Computed values

Within DFT (PBE), a neutral Ni vacancy (11-fold site) in dinickel phosphide (P31m) (calculated in a cell of 27 atoms) is found to have a density of states within about 0.4 eV of the Fermi level of 0.547 states/eV per atom.
A sheet of ZrSn2S6 (C2/m) (2 layers) was studied in DFT (LDA), where its electron affinity equals 5.99 eV.
Within DFT (PBEsol), a (100)-oriented surface of CGe2Si2Sn (Imm2) (film thickness 3.6 Å) is found to have an electron affinity of 4.01 eV.
Neutral antisite Si on the Ge sublattice in CGe2Si3 (I-4m2) (calculated in a cell of 30 atoms) was studied in GFN1-xTB (tight binding), where its density of states within about 0.4 eV of the Fermi level equals 0.097 states/eV per atom.
Within MACE-MPA-0 (machine-learned potential), InO4ScZn (R3m) is found to have an elastic constant C44 of 48.35 GPa, a Poisson's ratio (Hill average) of 0.335, a longitudinal speed of sound in a polycrystal of 6.202 km/s, a transverse speed of sound in a polycrystal of 3.092 km/s and an elastic Debye temperature of 438.2 K.
Te-site Cl in a sheet of HfSeTe (dopant: Cl, 14.3%) was studied in DFT (PBE) (remark: doubtful), where its work function equals 4.54 eV.
Within DFT (PBE), a nanosheet of CdNiO2 is found to have a work function of 4.58 eV.
Sb-site Ge in Al3As2Sb (P3m1) (1 in every 4 substituted) was studied in DFT (PBEsol), where its lattice constant a equals 4.081 Å, its lattice constant c equals 10.17 Å, its mean distance from the doped site to its 4 nearest neighbours equals 2.450 Å and its change in volume per atom equals -2.164 %.
Within r²SCAN+D3(BJ)-ATM, a sheet of Tl2O is found to have an ionization potential of 5.01 eV.
Within DFT (PBE), a sheet of Sn3S5Se is found to have a calculated band gap of 1.39 eV.
Neutral antisite In on the P sublattice (next to 2 Ga and 2 In) in As2GaIn3P2 (Pmm2) (pure-element reservoirs, 32-atom supercell) was studied in MACE-MPA-0+D3(BJ) (machine-learned potential), where its formation energy equals 1.62 eV.
FeSb3 (Im-3) was studied in DFT (PBE), where its density of states within about 0.4 eV of the Fermi level equals 0.731 states/eV per atom, its spin polarisation near the Fermi level equals -67.74 % and its largest spin moment on one atom equals 0.972 μB.
A (010)-oriented surface of HfS3Sn (Pnma) (film thickness 3.7 Å) was studied in HSE06@PBE, where its electron affinity equals 3.65 eV.
Within DFT (PBEsol), O3ScY (C2/m) is found to have a calculated widest gap near the Fermi level of 3.802 eV and a calculated gap between filled and empty levels of 3.802 eV. As measured, O3ScY (phase not stated) has a band gap of 5.8 eV (film, co-sputtered on Ge).
Within DFT (LDA), CoRuPt2Ni4Si8 (Cm) is found to have a density of states within about 0.4 eV of the Fermi level of 0.346 states/eV per atom.
Within DFT (PBEsol), a (100) film of SiO2 (about 10 Å thick, with S for the outermost O) is found to have a calculated band gap of 0.58 eV.
IrNiSi2 (Pmc2_1) was studied in DFT (PBE), where its volume equals 13.4 Å³/atom.
A (010)-oriented surface of Co2FePt (C2/m) (film thickness 3.9 Å) was studied in DFT (LDA), where its density of states within about 0.2 eV of the Fermi level equals 1.283 states/eV per atom, its spin polarisation near the Fermi level equals -66.01 % and its largest spin moment on one atom equals 2.802 μB.
The (010) surface of HfRuTiN3 (Imm2) (4.1 Å film) was studied in rev-vdW-DF2, where its work function equals 3.97 eV.
Within HSE06@PBE, a (110)-oriented surface of ordered Mg0.5Zn0.5O (P4/mmm) (film thickness 10.6 Å) is found to have an electron affinity of 2.86 eV.
Within DFT (PBEsol), GaInS3 (R32) is found to have an elastic constant C13 of 54.01 GPa, an elastic constant C33 of 131.3 GPa, an elastic constant C44 of 20.62 GPa, a Poisson's ratio (Hill average) of 0.356, a longitudinal speed of sound in a polycrystal of 5.132 km/s and a transverse speed of sound in a polycrystal of 2.428 km/s.
Within DFT (LDA), Ge-site Sn (next to 3 S) in ordered GeS0.5Se0.5 (Pmn2_1) (1 in every 16 substituted) (remark: doubtful: it includes the strain energy of another functional's geometry) is found to have a substitution energy of -0.37 eV.
Within DFT (PBEsol), InN4Sc2Y (Pmmm) is found to have a lattice constant a of 3.272 Å, a lattice constant b of 4.668 Å and a lattice constant c of 6.460 Å.
A (100)-oriented surface of ordered Mg0.5Zn0.5F2 (P-42_1m) (film thickness 9.5 Å) was studied in DFT (PBEsol), where its surface energy equals 0.80 J/m2.
The (001) surface of Na2S (Pnma) (12.5 Å film) was studied in HSE06@PBE, where its calculated band gap equals 2.88 eV.
Br substituting for Se (site 2 of 4) in Nb2WMoSe8 (Pmm2) (1 in 16) was studied in MS2, where its density of states within about 0.4 eV of the Fermi level equals 0.299 states/eV per atom.
The (010) surface of Nb2AsP (Pc) (14.5 Å film) was studied in DFT (PBE), where its surface energy equals 1.87 J/m2.
CdO6Sn5 (Pmm2) was studied in rVV10, where its formation energy equals -1.34 eV/atom.
Within DFT (PBE), Ag2As2S3Se3 (Cm) is found to have a volume of 26.4 Å³/atom.
Within PET-OMAD-S (machine-learned potential), N5Nb3 (Cmcm) is found to have a formation energy of -0.99 eV/atom.
BrCa4ClF6 (Pm) was studied in PBE0@PBE, where its calculated band gap equals 7.23 eV.
A (100)-oriented surface of Cu5Ni (C2/m) (film thickness 6.1 Å) was studied in DFT (r2SCAN), where its work function equals 4.88 eV.